Simulation summary

Q: What does r²SCAN + spin-orbit coupling give for ThPbLi2Te4 (P2/m)?
A: The valence-band spin-splitting energy is 0.00 meV, the valence-band spin-splitting constant is 0.00 eV Å, the spin splitting of the conduction band is 0.00 meV and the conduction-band spin-splitting constant α is 0.00 eV Å.

Q: What does r²SCAN + spin-orbit coupling give for InBeNaF4 (P21/m)?
A: The valence-band spin-splitting energy is 0.00 meV, the valence-band spin-splitting constant is 0.00 eV Å, the spin splitting of the conduction band is 0.00 meV and the conduction-band spin-splitting constant α is 0.00 eV Å.

Task: estimate the r²SCAN + spin-orbit coupling result for dolomite-type BaTi(BO3)2 (R-3).
Answer: valence-band spin-splitting energy 0.00 meV, valence-band spin-splitting constant 0.00 eV Å, spin splitting of the conduction band 0.00 meV and conduction-band spin-splitting constant α 0.00 eV Å

Task: estimate the r²SCAN + spin-orbit coupling result for SnK2Sb2Se6 (P-3).
Answer: valence-band spin-splitting energy 0.00 meV, valence-band spin-splitting constant 0.00 eV Å, spin splitting of the conduction band 0.00 meV and conduction-band spin-splitting constant α 0.00 eV Å

Task: estimate the r²SCAN + spin-orbit coupling result for PdLi4P2S8 (P-1).
Answer: valence-band spin-splitting energy 0.00 meV, valence-band spin-splitting constant 0.00 eV Å, spin splitting of the conduction band 0.00 meV and conduction-band spin-splitting constant α 0.00 eV Å

Task: estimate the r²SCAN + spin-orbit coupling result for Sn2Cd2K3Cs (Pm).
Answer: valence-band spin-splitting energy 0.00 meV and spin splitting of the conduction band 15 meV

Task: estimate the r²SCAN + spin-orbit coupling result for MgSO4·5H2O (P-1).
Answer: valence-band spin-splitting energy 0.00 meV, valence-band spin-splitting constant 0.00 eV Å, spin splitting of the conduction band 0.00 meV and conduction-band spin-splitting constant α 0.00 eV Å

Q: What does r²SCAN + spin-orbit coupling give for K5Rb3Br8 (R-3m)?
A: The valence-band spin-splitting energy is 0.00 meV, the valence-band spin-splitting constant is 0.00 eV Å, the spin splitting of the conduction band is 0.00 meV and the conduction-band spin-splitting constant α is 0.00 eV Å.